First-principles data

DFT (PBEsol) run on Y2PCl3 [P4/mmm], +3% uniaxial strain along [110] finished: lattice parameter a = 5.521 angstrom, c lattice constant = 5.227 angstrom, density ρ = 3.288 g/cm³, mean distance to the closest neighbouring atom = 2.662 angstrom, smallest first-neighbour distance of yttrium = 2.613 angstrom, maximum first-shell Y–neighbour separation r_max = 2.760 angstrom
DFT (PBEsol) run on Hf2Nb2CrN5 [I4/mmm], +2.4% biaxial strain in the (001) plane finished: lattice parameter a = 3.182 angstrom, c lattice constant = 21.58 angstrom, density ρ = 10.11 g/cm³, mean distance to the closest neighbouring atom = 2.109 angstrom, smallest first-neighbour distance of nitrogen = 2.027 angstrom, maximum first-shell N–neighbour separation r_max = 2.277 angstrom